DFT results

near-interfacial N-vacancy defect in a stack of hexagonal BN on single-layer WSe2, 1.9 Å into the h-BN from interface 1
functional: r²SCAN+rVV10
remark: one site in one model; shallow levels aren't counted; includes a wider rearrangement of the stack
stable charge state across the band gap of monolayer WSe2: 1 e

amorphous In-Ga-Zn-O (In:Ga:Zn = 3:2:1), O atom (bonded to 2 In, 1 Ga and 1 Zn; to 3 In and 1 Ga without the defect; 2.61 Å from the defect) at an O vacancy with one H 6.8 Å away (charge +1; as H on metal; the missing O was bonded to 2 In, 1 Ga and 1 Zn; the metals nearest to the vacant site are Zn at 1.9 Å, In at 1.9 Å, Ga at 2.3 Å, In at 2.5 Å and In at 3.4 Å)
functional: r²SCAN
remark: not checked against measurements; a learned potential made the glass; includes a lasting rearrangement of the glass; without the cell's charged background, about 0.2 eV higher per unit of positive charge; with the core hole its sign may differ
ΔE_B(O 1s, initial state) with respect to the pristine-film O average: -0.27 eV
ΔE_B(O 1s, initial state) with respect to the same site in the defect-free cell: -0.20 eV

aluminum nitride (AlN), beryllium–scandium defect pair (BeAl–ScAl), charge +1, spin 1, about C1 symmetry, nucleus: Be with 3 N at 1.67 to 1.71 Å, part of the defect, 2.57 Å from the atom with the most spin
functional: HSE
spin-up minus spin-down p occupation in the atom's PAW sphere: -0.003 electrons

decomposition of chemisorbed or physisorbed SiH2I2 to surface-bound SiH2I and I on Co/Si-terminated CoSi2(110)
functional: harmonic transition-state theory on optB88-vdW//rev-vdW-DF2
remark: the same calculation in rev-vdW-DF2 missed its lab check on barriers; it probably has a faster way to split
base-10 logarithm of the forward reaction rate constant in s⁻¹ at 200 °C: 9.6
base-10 logarithm of the forward reaction rate constant in s⁻¹ at 300 °C: 10.2
base-10 logarithm of the forward reaction rate constant in s⁻¹ at 400 °C: 10.5
lg(k_rev/s⁻¹) at 300 °C, site-normalised, unit coverages: 0.9
log10 of the reaction probability per incident gas molecule at 300 °C: 0.0

hafnium zirconium oxide (HfZrO4) (Pc), aluminum–silicon defect pair (AlHf–SiHf), polar orthorhombic phase, Hf and Zr in alternate (001) planes, charge 0, spin 1/2, about C1 symmetry, nucleus: Zr with 7 O at 2.05 to 2.32 Å, 3.44 Å from the atom with the most spin
functional: DD-PBE0 on HSE06 geometries
remark: a lower, rearranged state exists; the isotropic part is numerically unsure by about 3 MHz; the isotropic part lacks core polarization
⁹¹Zr isotropic hyperfine coupling constant: 3.57 MHz

α-quartz SiO2(0001), geminal silanol coverage 9.7 nm⁻², reaction O-H* + Si2Cl6 → O-Si(SiCl3)Cl2* + HCl (first ligand exchange; SiCl3 = trichlorosilyl), periodic surface cell, 1.44 nm²
functional: r²SCAN+rVV10
remark: the saddle covers only part of the step
lower bound on the imaginary frequency of the transition state: 69 cm⁻¹

gallium nitride (GaN), iron–phosphorus defect pair (FeGa–PN), charge 0, spin 5/2, about C3v symmetry, nucleus: Ga with 4 N at 1.93 to 1.96 Å, 2.94 Å from the atom with the most spin, mean of 3 alike
functional: r²SCAN on HSE06 geometries
remark: the isotropic part lacks core polarization; in a test radical the isotropic part was over 25% off the all-electron value
isotropic hyperfine parameter a(⁶⁹Ga): 7.07 MHz
dipolar hyperfine coupling T(⁶⁹Ga) (A∥ = A_iso + 2T): 0.90 MHz

Ir(111)-(2×2)-O (θ = 1/4, fcc sites), surface Ir atom (bonded to 9 Ir, and to O of the adsorbate; 1.2 Å below the adsorbate-free surface's top heavy atom) beside reacted MoOCl4 (split into Cl3MoO (on Ir and O) and Cl (on Ir)), adsorbate coverage of 0.98 per nm²
functional: r²SCAN on r²SCAN+rVV10 geometries
remark: other products may be lower
atoms-in-molecules (AIM) charge on Ir in the ground state: 0.18 e
net Bader charge of the core-ionized iridium atom, core-hole charge included: 0.01 e